r2SCAN+rVV10 gives CoAt2 [I-42d] an atomic volume of 37.8 Å³ per atom.
r2SCAN+rVV10 gives silver bismuth palladium selenide (AgBiPdSe₃) [P2₁2₁2₁] an atomic volume of 23.5 Å³ per atom.
DFT (r2SCAN) predicts that LaScB₂O₆ [R-3] has an atomic volume of 11.8 Å³ per atom.
DFT (r2SCAN) predicts that strontium platinum aluminum germanide (Sr₃PtAl₃Ge₂) [P-62m] has an atomic volume of 22.9 Å³ per atom.
DFT (r2SCAN) gives intermetallic Y₃Zn₂Ga₉ [Immm] an atomic volume of 18.4 Å³ per atom.
DFT (r2SCAN) predicts that Ba2YSn2F11 [P32] has an atomic volume of 17.1 Å³ per atom.
DFT (r2SCAN) gives intermetallic Ti₄Zn₃Al₂ [C2/m] an atomic volume of 15.7 Å³ per atom.
DFT (r2SCAN) gives intermetallic ScHf₂Pd₂ [P4/mbm] an atomic volume of 19.4 Å³ per atom.
DFT (r2SCAN) predicts that intermetallic Rh₃PtIn₄ [I4/mmm] has an atomic volume of 16.8 Å³ per atom.
DFT (r2SCAN) predicts that intermetallic NbPdCu₂ [Pmmn] has an atomic volume of 13.9 Å³ per atom.
r2SCAN+rVV10 gives La4P2Br3 [P-3m1] an atomic volume of 30.0 Å³ per atom.
DFT (r2SCAN) predicts that gallium tin sulfide (GaSnS₂) [I4/mcm] has an atomic volume of 24.1 Å³ per atom.